Simulation summary

Calculations on Lu3Ir2Ge3 [Cmcm, no. 63] with PBE yield a density ρ of 12.05 g/cc, an energy above the convex hull of competing phases of 0 meV/atom, a cohesive energy E_c of 5.68 eV atom⁻¹ and a DOS(E_F) of 0.39 per eV per atom.
With PBE, we obtain for YbTe [P6_3/mmc, no. 194] a density ρ of 7.90 g/cc, an energy above the convex hull of competing phases of 20 meV/atom, a cohesive energy E_c of 3.57 eV atom⁻¹ and a DOS(E_F) of 0.38 per eV per atom.
Calculations on VReTcP [I-4] with r²SCAN yield a density ρ of 11.45 g/cc, an energy above the convex hull of competing phases of 14 meV/atom, a cohesive energy E_c of 5.99 eV atom⁻¹ and a DOS(E_F) of 0.54 per eV per atom.
With r2SCAN+U, we obtain for KCrCl3 [Cc, no. 9] a density ρ of 2.57 g/cc and an energy above the convex hull of competing phases of -2 meV/atom.
Calculations on Ta3WC3 [R-3m] with r²SCAN yield a density ρ of 15.06 g/cc, an energy above the convex hull of competing phases of 52 meV/atom, a cohesive energy E_c of 8.35 eV atom⁻¹ and a DOS(E_F) of 0.27 per eV per atom.
With r2SCAN+D4, we obtain for Bi2Ge2Te5 [P3m1, no. 156] a density ρ of 6.99 g/cc. When Bi2Ge2Te5 (trigonal, P-3m1) is measured, the density is 7.17 g/cm³ (293 K, calculated from lattice parameters).
With r2SCAN+rVV10, we obtain for KAsTeO6 [Imma, no. 74] (spin polarization neglected) a density ρ of 4.86 g/cc and a cohesive energy E_c of 4.06 eV atom⁻¹.
Calculations on MgRu [P4/mmm, no. 123] with r²SCAN yield a density ρ of 6.63 g/cc, a cohesive energy E_c of 3.84 eV atom⁻¹ and a DOS(E_F) of 0.617 per eV per atom.
Calculations on Ti3RhN [Cmcm, no. 63] with PBEsol yield a density ρ of 6.61 g/cc and a DOS(E_F) of 0.53 per eV per atom.
With r2SCAN+rVV10, we obtain for LuSbO4 [C2/c, no. 15] a density ρ of 8.43 g/cc, an energy above the convex hull of competing phases of 40 meV/atom and a cohesive energy E_c of 5.76 eV atom⁻¹.
With r2SCAN+D3, we obtain for ZnSc2S4 thiospinel a density ρ of 3.31 g/cc and an energy above the convex hull of competing phases of 1 meV/atom.
With r²SCAN, we obtain for CrVWO6 [P4_2nm, no. 102] a density ρ of 6.77 g/cc, an energy above the convex hull of competing phases of -2 meV/atom and a cohesive energy E_c of 6.16 eV atom⁻¹.
Calculations on Ba2BiInS5 [Cmc2_1, no. 36] with r²SCAN yield a density ρ of 5.04 g/cc, an energy above the convex hull of competing phases of -17 meV/atom and a cohesive energy E_c of 4.11 eV atom⁻¹. Experimentally, Ba2BiInS5 (Cmc21) has a density of 5.118 g/cm³ (single crystal, 293 K, X-ray density, single-crystal X-ray diffraction).
With r²SCAN, we obtain for Sr2CuWO6 [I4/m] a density ρ of 6.94 g/cc.
With r2SCAN+rVV10, we obtain for Pb2GaBr6Cl [P1, no. 1] a density ρ of 5.49 g/cc, an energy above the convex hull of competing phases of 13 meV/atom and a cohesive energy E_c of 3.01 eV atom⁻¹.
Calculations on Mg2NiMn3O8 [C2/m, no. 12] with r²SCAN yield a density ρ of 4.55 g/cc, an energy above the convex hull of competing phases of 44 meV/atom and a cohesive energy E_c of 5.08 eV atom⁻¹.
Calculations on CdGeO3 [I-42d, no. 122] with r²SCAN yield a density ρ of 4.88 g/cc, an energy above the convex hull of competing phases of 127 meV/atom and a cohesive energy E_c of 4.21 eV atom⁻¹. As measured, CdGeO3 (diopside type, C2/c) has a density of 5.7 g/cm³ (direct density measurement).
Calculations on K2Mo3O10 [Fmm2] with r²SCAN yield a density ρ of 4.51 g/cc, an energy above the convex hull of competing phases of 97 meV/atom and a cohesive energy E_c of 5.24 eV atom⁻¹. Measurements on K2Mo3O10 (C2/c) find a density of 3.6 g/cm³ (single crystal, experimental density, direct density measurement).
Calculations on K2PdP2 [Cmcm, no. 63] with r2SCAN+rVV10 yield a density ρ of 3.19 g/cc, an energy above the convex hull of competing phases of -64 meV/atom and a cohesive energy E_c of 3.30 eV atom⁻¹. Experiment gives it a density of 3.142 g/cm³ (K2PdAs2 type, X-ray).
With r²SCAN, we obtain for ScNiSi [Pnma, no. 62] a density ρ of 4.95 g/cc, an energy above the convex hull of competing phases of -45 meV/atom, a cohesive energy E_c of 5.36 eV atom⁻¹ and a DOS(E_F) of 0.43 per eV per atom.
Calculations on Hf2O [P-3m1] with HSE06 yield a density ρ of 13.46 g/cc.
With r2SCAN+U, we obtain for Fe2SiO4 [Pnma, no. 62] a density ρ of 4.37 g/cc and an energy above the convex hull of competing phases of -21 meV/atom. Measurements on Fe2SiO4 (Pnma) find a density of 4.39 g/cm³ (fayalite, specific gravity).
Calculations on Li4CuFe3O8 [R-3m, no. 166] with r2SCAN+U yield a density ρ of 4.47 g/cc.
Calculations on LiCoFeF6 [P321] with r2SCAN+U yield a density ρ of 4.08 g/cc and an energy above the convex hull of competing phases of -8 meV/atom.